[r2SCAN] Lu3ZrSe4 [Pm-3m]: calculated energy gap = 0.00 eV